First-principles data

NiSr₂O₃F in P4/nmm by DFT (LDA) → net moment 0.13 μB per atom
SnAu₂Mn in Fm3̄m by DFT (r2SCAN) → net moment 1.09 μB per atom
ZrNiLa₂O₆ in R3̄ by DFT (PBEsol) (remark: not the ground state) → net moment 0.20 μB per atom
PtCo₄Ti in F4̄3m, biaxially strained by -1.5% in the (111) plane, cell otherwise fixed by r2SCAN+rVV10 (remark: doubtful) → net moment 1.06 μB per atom
FeCuBa₂O₃S in P4/nmm, biaxially strained by -3.6% in the (100) plane, cell otherwise fixed by hybrid DFT (HSE06) → net moment 0.62 μB per atom
V₂La₅O₁₂ in C2/m, ferromagnetic by DFT (r2SCAN) → net moment 0.05 μB per atom
V₃CaO₈ in P2₁/m by HLE16 → net moment 0.08 μB per atom
gamma′-Co₃Ti, +1.6% uniaxial deformation along [111] by DFT (PBEsol) (remark: doubtful) → net moment 0.69 μB per atom